Computed values

Crystal, System, Functional, Remark, Electric quadrupole coupling constant C_Q of the O-17 nucleus [MHz], Electric field gradient asymmetry parameter
amorphous InGaZnO4 of low density (4.75 g/cm³), "O atom (bonded to 1 In, 1 Ga and 2 Zn; to 1 Ga and 2 Zn without the defect; 2.93 Å from the defect) at interstitial H (charge -1; as H on metal; nearest metals Ga at 1.5 Å, Ga at 3.6 Å, Ga at 3.6 Å and Zn at 3.9 Å)", r2SCAN, "such values missed their lab check; a learned potential made the glass; usually not the lowest form at this charge; the sign means little, as η is near 1", 2.80, 0.94